{"compound": "an In vacancy near the interface of Al2O3 on In-terminated InP(001)", "system": "9.4 Å into the InP from interface 2, the lower cation-terminated (001) face of InP against Al2O3, at a site bonded to 4 P", "method": "HSE06 hybrid DFT", "remark": "one site in one model; a metastable level; the defect moves or rebonds away from this site; this method missed its lab check", "thermodynamic charge transition level ε(+1/0) referenced to the InP valence band maximum [eV]": 1.23, "energy from the +1/0 defect transition level up to the InP CBM [eV]": 0.09, "thermodynamic charge-state transition energy (+1/0) measured from the valence band top of amorphous Al₂O₃ [eV]": 2.46, "(+1/0) charge transition level below the CBM of amorphous Al₂O₃ [eV]": 2.98, "thermodynamic charge transition level ε(0/-1) referenced to the InP valence band maximum [eV]": 1.30, "energy from the 0/-1 defect transition level up to the InP CBM [eV]": 0.02}